Simulation summary

[SG4] Sc2ZrAl6 (space group P6/mmm): density of states within about 0.2 eV of the Fermi energy = 0.335 states/eV per atom
[PBEsol] TiTaAlN (space group P-6m2), (11-20) surface, 7.5 Å film: density of states within about 0.2 eV of the Fermi energy = 0.721 states/eV per atom